DFT results

Si(100)-2×1 fully covered by H-Si-Si-H dimers, recoil ejection of SiH from the surface, kicked group SiH, all atoms together (3 Si-Si bonds to the surface, Si height 1.39 Å below the highest atom), launched at 50° to the outward surface normal, azimuth random among open directions, cell area 1.18 nm², 0 K | PBEsol on r2SCAN geometries (remark: the same calculation in r2SCAN missed its lab check on differences between elements' cohesive energies) | unrelaxed removal energy of neutral SiH (all atoms fixed) 7.16 eV